DFT results

Formula; Space group; System; Method; Result
tetragonal AgZn2GaSe4; No. 121; -2.4% uniaxial strain along [110]; r²SCAN+D4; volume 23.3 A^3/atom
rhombohedral In3Al2As5; No. 160; -; evGW0@r²SCAN; computed energy band gap 1.10 eV
monoclinic Cd2SnSeS3; No. 8; -; PET-OMat-S (machine-learned potential); K0 25 GPa
trigonal Hf4V2CN; No. 164; -; MACE-MPA-0 (machine-learned potential); volume 15.8 A^3/atom